Computed values

the gas-phase reaction Si(CH3)3(OCH3) + SiH3NHSiH3 → Si(CH3)3(N(SiH3)2) + CH3OH (second reactant: a molecular model of an imide bridge; surface modeled: silicon nitride) was studied in ωB97X-D3(BJ), where its Si-N distance (new bond in the first product) equals 1.75 Å, its Si-N Mayer bond order (new bond in the first product) equals 0.99, its Hirshfeld charge on the Si at the reaction site in the first product equals 0.43 e, its H-O distance (new bond in the second product) equals 0.96 Å and its H-O Mayer bond order (new bond in the second product) equals 0.98.
Within HSE06 on r2SCAN geometries, an O atom (bonded to 1 In and 3 Zn; 3.41 Å from the defect) at interstitial H (charge +1; as a hydroxyl; nearest metals Zn at 2.3 Å, Zn at 2.6 Å, Zn at 2.7 Å, In at 2.8 Å and In at 2.8 Å) in amorphous In-Ga-Zn oxide (In:Ga:Zn = 4:2:3) (remark: such values missed their lab check; a learned potential made the glass) is found to have a quadrupole coupling C_Q of ¹⁷O of 3.10 MHz.
LuPd$_{2}$Si$_{2}$ in I4/mmm, tetragonal was studied in TASK (remark: not checked against measurements), where its Fermi surface area summed over both spins equals 27.6 Å⁻², its mean Fermi velocity equals 7.77 ×10⁵ m/s and its density of states at the Fermi level equals 0.374 states/(eV atom).
An O atom (neighbours Zn at 1.95 Å (which has 4 O), In at 2.02 Å (5 O), In at 2.04 Å (4 O); 2.39 Å from the defect) at an O vacancy (charge +2; the missing O was bonded to 3 In and 1 Zn; nearest metals In at 2.3 Å, Zn at 2.5 Å, In at 2.7 Å, In at 3.2 Å and In at 3.3 Å) in a-In-Zn-O (cation ratio In:Zn = 1:2) was studied in r2SCAN ΔSCF (remark: not checked against measurements; a learned potential made the glass; without the cell's charged background, about 0.2 eV higher per unit of positive charge), where its core-level O 1s binding-energy shift (relative to its element's mean in the defect-free film) equals 0.27 eV.
The complex formed by P replacing Si and H at an interstitial site in sinoite (disilicon dinitride oxide) (charge -1, spin 1/2, about C1 symmetry, nucleus: Si with 3 N at 1.64 to 1.75 Å and 1 O at 1.65 Å, 4.1 Å from the atom with the most spin) was studied in DD-PBE0 on HSE06 geometries (remark: this charge is never the stable one), where its net spin on the atom (in its Voronoi cell) equals 0.008 electrons.
A surface Si atom (bonded to 3 C, and to O of the adsorbate; level with the adsorbate-free surface's top heavy atom) beside reacted H2O2 (split into OH (with H from the slab, on Si) and H2O (with no bond to the surface)) on 4H-SiC(0001) surface with each topmost Si atom capped by one H atom (coverage = 1.02/nm2) was studied in PBEsol ΔSCF on r2SCAN+rVV10 geometries (remark: other products may be lower), where its core-level Si 2p3/2 binding energy (from the vacuum level of the adsorbate-free surface, calibrated to one measured line) equals 105.81 eV and its core-level Si 2p3/2 binding-energy shift (relative to the substrate's own line) equals 0.23 eV.
Ir(211): cyclo[CCH$_{2}$CH$_{2}$CHCH(O)CH$_{2}$CH$_{2}$CH]* → cyclo[CCCH$_{2}$CH$_{2}$CH(O)CHCH$_{2}$CH$_{2}$]* + H* was studied in harmonic transition-state theory on rev-vdW-DF2 (remark: this method missed its lab check on barriers), where its log10 of the forward rate constant in s⁻¹ (200 °C) equals 11.0, its log10 of the forward rate constant in s⁻¹ (300 °C) equals 11.3, its log10 of the forward rate constant in s⁻¹ (400 °C) equals 11.6 and its log10 of the backward rate constant in s⁻¹ (300 °C, per site at unit coverages) equals 5.4.
Within r2SCAN+rVV10, a free-standing Hf$_{0.5}$Zr$_{0.5}$O$_{2}$ slab (parent phase: non-polar orthorhombic Pbcn, orientation: (101), cation layers: 8) (orientation given in the axes of a 4.9 × 5.7 × 5.2 Å cell, Hf planes alternating with Zr planes, both faces clean) (remark: not checked against measurements; it may have no barrier to the lower form; only metastable; the k-mesh can miss a band edge) is found to have an electron affinity (from the bulk band edge, face with the higher vacuum level) of 2.09 eV and an electron affinity (from the bulk band edge, face with the lower vacuum level) of 1.17 eV.
Within rev-vdW-DF2, the reaction Ti(N(CH3)2)2Cl2* + H* → Ti(N(CH3)2)Cl2* + HN(CH3)2* on Al-terminated Al3Ti(110) is found to have a Ti-N distance in the transition state (breaking bond) of 3.68 Å, a N-H distance in the transition state (forming bond) of 1.52 Å, a magnitude of the transition state's imaginary frequency (rigid slab) of 1237 cm-1, a net Bader charge on the adsorbate in the transition state of -1.80 e and a zero-point correction to the forward barrier of -0.11 eV.
Within rev-vdW-DF2, an ordered monolayer of the phosphonic acid C12H27O3P (R-PO(OH)2 → RPO3* + H2, R = dodecyl) on clean Ru(0001) (3.17 molecules/nm², 1 per cell) (remark: this kind of calculation missed its lab check; such changes were mostly too negative) is found to have a change in work function on coating of -0.99 eV.
the ligand-exchange equilibrium [MoF$_{6}$(OH)]⁻ + HF ⇌ [MoF$_{7}$]⁻ + H$_{2}$O in water was studied in LC-ωPBE-D3(BJ)/SMD//B3LYP-D4 with no outer waters (remark: not checked against measurements, and ωB97M-V/SMD's mean absolute error on binding constants is 8.1 log units), where its log10 of the equilibrium constant at 25 °C equals 1.4.
Within ωB97M-V//PBE0-D3(BJ), the gas-phase reaction Rh(CH2CHCH2)3 → RhH(CH2CHCH2)2 + CH2CCH2 (remark: not checked against measurements) is found to have a reaction enthalpy at 298 K of 177.6 kJ/mol.
The band of the Zr-O stretch of OH bonded to Zr (3 modes per cell) on hydroxylated monoclinic ZrO2(-111), with 2.3 terminal OH, 2.3 bridging OH and 2.3 H2O per nm² (1.3 nm² cell) was studied in DFT (PBEsol) (remark: not checked against measurements; less sure, as it couples to atoms that were held), where its infrared intensity (per cell, field normal to the surface) equals 50 km/mol.
Within r2SCAN-D4//ωB97X-D3(BJ), the gas-phase oxidative addition RhCp + HI → RhHCpI (remark: the same calculation in ωB97M-V missed its lab check on activation energies) is found to have an activation enthalpy at 298 K (from separated reactants, triplet path) of -85.5 kJ/mol.
Within DFT (PBEsol), BaZn$_{2}$Sn$_{2}$ in P4/nmm, tetragonal (r²SCAN geometry) is found to have a ballistic conductance per area (across the (001) plane) of 0.136 ×10¹⁵ S/m², a ballistic conductance per area (across the (100) plane) of 0.413 ×10¹⁵ S/m², a ballistic conductance per area (across the (110) plane) of 0.373 ×10¹⁵ S/m², a ballistic conductance per area (across the (101) plane) of 0.391 ×10¹⁵ S/m² and a ballistic conductance per area (across the (111) plane) of 0.364 ×10¹⁵ S/m².
The three-layer (111) twin lamella in cadmium sulphide in F$\bar{4}$3m, cubic (interface pair recurring every 51 Å) was studied in r2SCAN meta-GGA (remark: not checked against measurements), where its theoretical band gap without the fault equals 1.550 eV.
An In atom (with a share of the trapped electrons; neighbours O at 2.11, 2.13 and 2.17 Å; nearest metal Zn at 2.63 Å; 1.23 Å from the defect) at an O vacancy (charge 0; the missing O was bonded to 1 In and 2 Zn; nearest metals In at 1.2 Å, Zn at 2.3 Å, Zn at 2.4 Å, In at 3.0 Å and Zn at 3.1 Å) in amorphous 2:1:3 indium-gallium-zinc oxide was studied in HSE06 on r2SCAN geometries (remark: such values missed their lab check, which had only other elements; a learned potential made the glass; includes a lasting rearrangement of the glass; the sign means little, as η is near 1), where its quadrupole coupling C_Q of ¹¹⁵In equals -192 MHz and its field-gradient asymmetry η equals 0.92.
Interstitial P in MgO in Fm-3m was studied in DD-RSH-CAM (remark: this charge state isn't settled), where its distance from the P atom to its nearest neighbour, O (charge +5) equals 1.51 Å, its distance from the P atom to its nearest neighbour, O (charge +3) equals 1.59 Å and its distance from the P atom to its nearest neighbour, O (charge -1) equals 1.62 Å.
Within r2SCAN+rVV10//rev-vdW-DF2, the surface reaction BN(C(CH$_{3}$)(NCH$_{3}$))(CH$_{3}$)(ads) → Me-amd(ads) + B(ads) on Cu(111) (Me-amd: N,N'-dimethylacetamidinate) (remark: not checked against measurements) is found to have a reaction energy (each species adsorbed separately) of 1.71 eV.
The complex formed by Cu replacing Zn and a vacant Zn site in zincite (zinc oxide) (charge -2, spin 1/2, about Cs symmetry, nucleus: O with 1 Cu at 1.82 Å and 2 Zn at 1.88 Å, 1.82 Å from the atom with the most spin) was studied in DD-PBE0 on HSE06 geometries, where its isotropic ¹⁷O hyperfine coupling a equals -23.0 MHz, its axial ¹⁷O hyperfine coupling b (A∥ = a + 2b) equals -20.2 MHz, its quadrupole coupling eQVzz/h of ¹⁷O equals 4.21 MHz and its net spin on the atom (in its Voronoi cell) equals 0.118 electrons.
COS/Si(100)-(2×1)-Cl (one Cl bonded to each dimer atom) (adsorbed as the whole molecule, 0.85 per square nanometre) was studied in r2SCAN+rVV10, where its deformation energy of the surface equals 0.00 eV, its deformation energy of the adsorbate equals 0.00 eV, its interaction energy of the deformed adsorbate and surface equals -0.17 eV, its nonlocal dispersion term of the adsorption energy equals -0.12 eV, its zero-point energy change on adsorption equals 0.01 eV and its highest harmonic wavenumber of the adsorbate equals 2109 cm-1.
the gas-phase dissociation YCl3(OMe2)⁻ → YCl3⁻ + Me2O was studied in ωB97M-V//ωB97X-D3(BJ) (remark: not checked against measurements), where its dissociation energy at 0 K equals 0.35 eV.
Within ωB97M-V//r2SCAN+rVV10, TaCl$_{5}$ adsorbed on hydroxylated bixbyite Y$_{2}$O$_{3}$(111) with 3.1 × 10¹⁴ bridging OH per cm² (coverage 0.52 per nm², reacted: split into TaCl4 (on O and Y) and Cl (on Y), 1 Ta-Cl bond opened) (remark: not checked against measurements; other products may be lower) is found to have a reactive adsorption energy from the gas (negative if exothermic) of -4.84 eV.
the isolated neutral He–Tc diatomic system (lowest electronic state found, relative to the separated-atom limit) was studied in scalar-relativistic Hartree-Fock (remark: not checked against measurements), where its interaction energy (0.7 Å apart) equals 72.54 eV, its interaction energy (0.8 Å apart) equals 45.72 eV, its interaction energy (0.9 Å apart) equals 29.64 eV, its interaction energy (1 Å apart) equals 19.53 eV, its interaction energy (1.1 Å apart) equals 13.09 eV and its interaction energy (1.2 Å apart) equals 9.034 eV.
Within PBE0-D3(BJ)/SMD//B3LYP-D4, the aqueous cleavage of the Si-O bond of Si(OSiH3)2(SiH3)-OSiH3 (a cluster model of silicon's native oxide) by water (helped by H3PO4) (microsolvated by 3 additional H2O, c(etchant) = 1 mol/L, direct path without an adduct) (remark: this method missed its lab check) is found to have a Gibbs energy of the reactant complex relative to the separated reactants (25 °C) of 31.4 kJ/mol, a Gibbs energy of the transition state relative to the separated reactants (Si-O forms, Si-O breaks and 3 H transfers, 25 °C) of 95.9 kJ/mol and a Gibbs energy of the product complex relative to the separated reactants (25 °C) of 31.2 kJ/mol.
Within RPBE + harmonic transition-state theory on rescaled rev-vdW-DF2 geometries and vibrations, migration of the H atom deeper into ScSi at its Sc-terminated (010) surface (axes c < a < b, 1.7 H atoms/nm², from its most stable site up to 2.15 Å deep to that 2.15 to 4.3 Å deep, no tunneling) (remark: not checked against measurements; run without spin, though it may be magnetic) is found to have a log10 of the rate constant in s⁻¹ (200 °C) of 10.3, a log10 of the rate constant in s⁻¹ (300 °C) of 10.8 and a log10 of the rate constant in s⁻¹ (400 °C) of 11.2.
Within HSE06 + Boltzmann transport with a constant mean free path, copper(I) phosphide in P$\bar{3}$m1, trigonal (r²SCAN geometry) (remark: the same calculation in r2SCAN missed its lab check; the lattice has imaginary phonons at 295 K in one or more functionals; a component's sign depends on the scattering that is assumed) is found to have an ordinary weak-field Hall coefficient at 295 K (negative if electron-like) (field along a) of -0.059 ×10⁻¹⁰ m³/C, an ordinary weak-field Hall coefficient at 295 K (negative if electron-like) (field along c) of 4.66 ×10⁻¹⁰ m³/C and an ordinary weak-field Hall coefficient at 295 K (negative if electron-like) (averaged over directions) of 1.51 ×10⁻¹⁰ m³/C.
the formation of SiF$_{2}$(OOH)(SiH$_{3}$) and SiH$_{4}$ from SiF$_{2}$(SiH$_{3}$)$_{2}$ and H$_{2}$O$_{2}$ in aqueous solution (in pure water, 1 M undissociated molecules, continuum solvation only) was studied in ωB97M-V/C-PCM//B3LYP-D4 (remark: checked against only a few measurements), where its Gibbs energy of reaction at 25 °C equals -105.2 kJ/mol.
Pd$_{5}$Al$_{3}$ in Pbam, orthorhombic (relaxed using the r2SCAN functional, c the shortest axis and b the longest) was studied in LAK + Boltzmann transport with a constant mean free path (remark: not checked against measurements), where its transverse orbital magnetoresistance Δρ/ρ (averaged over three axes, with field times mean free path at 100 T nm) equals 2.6 %, its transverse orbital magnetoresistance Δρ/ρ (averaged over three axes, with field times mean free path at 1000 T nm) equals 55 %, its longitudinal orbital magnetoresistance Δρ/ρ (averaged over three axes, with field times mean free path at 100 T nm) equals 1.7 % and its longitudinal orbital magnetoresistance Δρ/ρ (averaged over three axes, with field times mean free path at 1000 T nm) equals 26 %.
Within transition-state theory on optB88-vdW//r2SCAN+rVV10, the reaction O-H* + Hf(MeCp)2Me2 → O-Hf(MeCp)2Me* + CH4 (Hf(MeCp)2Me2 = dimethylbis(methylcyclopentadienyl)hafnium) at a full inhibitor layer of (dimethylamino)trimethylsilane (bound by SiMe3(NMe2) + H* → SiC3H9* + C2H7N; 2.5 per nm²), less one molecule per cell, on a-HfO$_{2}$ (6.7 OH/nm²) (10 Pa gas pressure, 1.19 nm² cell) (remark: not checked against measurements; one patch of a glass that a learned potential made; other bonds change too; with estimated vibrations) is found to have a log10 of the reverse rate constant in s⁻¹ (250 °C) of -17.6, a Arrhenius activation energy of desorption of the gaseous product (250 °C) of 0.12 eV and a log10 of the rate constant of desorption of the gaseous product in s⁻¹ (250 °C) of 11.7.
Within r2SCAN+rVV10, Ag4 cluster on Al(111) (most favorable adsorption geometry found, cluster unreacted with the surface) (remark: this method missed its lab check) is found to have a binding energy per atom against isolated adatoms (positive if bound) of 0.31 eV, an energy to detach one atom as an isolated adatom of 0.43 eV, an energy per atom relative to the bulk metal of 0.47 eV, a binding energy per atom against free atoms (positive if bound) of 2.70 eV and an energy to split into adsorbed clusters of 2 and 2 atoms of 0.60 eV.
the electron-induced loss of a singly charged fluorine cation from gas-phase PF$_{5}$ leaving neutral PF$_{4}$ and 2 free electrons was studied in B2GP-PLYP-D3(BJ)//ωB97X-D3(BJ) (remark: not checked against measurements), where its thermochemical threshold energy at 0 K equals 22.88 eV.